{"compound": "clean TiN(100) surface", "system": "reaction [C6H6N]* + WCl5 → Cl* + [C6H6N]WCl4 at a full inhibitor layer of aniline (bound by aniline → C6H6N* + ½ H2; 4.5 per nm²), A = 1.78 nm², P = 10 Pa", "method": "transition-state theory on r2SCAN+rVV10", "remark": "not checked against measurements; an inhibitor lifts off the surface, over an unknown barrier; from a constrained structure, not a true saddle; in the adsorbed product the ligand only bridges to the surface; with estimated vibrations", "log10 of the backward rate constant (s⁻¹) at 400 °C": 11.9}